ωB97M-V//ωB97X-D3(BJ) gives the gas-phase dissociation GaH3(NMe3)⁺ → GaH2(NMe3)⁺ + H (remark: not checked against measurements) a reaction energy for dissociation at 0 K of 0.13 eV.

ωB97M-V//ωB97X-D3(BJ) predicts that the gas-phase dissociation SiCpCl3⁺ → SiCl3⁺ + Cp (remark: not checked against measurements) has a reaction energy for dissociation at 0 K of 2.59 eV.

ωB97M-V//ωB97X-D3(BJ) predicts that RuClBr2⁺ → Cl⁺ + RuBr2 in the gas phase (remark: not checked against measurements; a ground state's spin is unsure) has a reaction energy for dissociation at 0 K of 5.95 eV.

ωB97M-V//ωB97X-D3(BJ) predicts that the gas-phase dissociation VCp2⁺ → VCp⁺ + Cp (remark: not checked against measurements) has a reaction energy for dissociation at 0 K of 3.96 eV.

ωB97M-V//ωB97X-D3(BJ) predicts that the gas-phase dissociation ZnEt(SiMe3)⁻ → ZnEt⁻ + SiMe3 (remark: not checked against measurements; the ion is at best metastable) has a reaction energy for dissociation at 0 K of 1.88 eV.

ωB97M-V//ωB97X-D3(BJ) predicts that the gas-phase dissociation Mo(NtBu)2(OH)⁺ → Mo(NtBu)2 + OH⁺ (remark: not checked against measurements; a ground state's spin is unsure) has a reaction energy for dissociation at 0 K of 10.70 eV.

ωB97M-V//ωB97X-D3(BJ) predicts that the Cl⁻ + HfCl3(AsH3) dissociation channel of isolated HfCl4(AsH3)⁻ (remark: not checked against measurements) has a reaction energy for dissociation at 0 K of 2.62 eV.

ωB97M-V//ωB97X-D3(BJ) gives the Cl⁻ + TaFCl3 dissociation channel of isolated TaFCl4⁻ (remark: not checked against measurements) a reaction energy for dissociation at 0 K of 2.80 eV.

ωB97M-V//ωB97X-D3(BJ) predicts that the gas-phase dissociation Ti(NHMe)(OMe)3⁻ → Ti(OMe)3 + NHMe⁻ (remark: not checked against measurements) has a reaction energy for dissociation at 0 K of 3.11 eV.

ωB97M-V//ωB97X-D3(BJ) predicts that the gas-phase dissociation GeF3⁺ → GeF2 + F⁺ (remark: not checked against measurements) has a reaction energy for dissociation at 0 K of 10.08 eV.

ωB97M-V//ωB97X-D3(BJ) gives the gas-phase dissociation RhCp(C4H6)⁻ → Rh(C4H6)⁻ + Cp (ligand: butadiene) (remark: not checked against measurements; a ground state's spin is unsure; the ion is at best metastable) a reaction energy for dissociation at 0 K of 3.65 eV.

ωB97M-V//ωB97X-D3(BJ) predicts that anion dissociation (RuHF3⁻ → RuHF2⁻ + F, gas phase) (remark: not checked against measurements) has a reaction energy for dissociation at 0 K of 4.32 eV.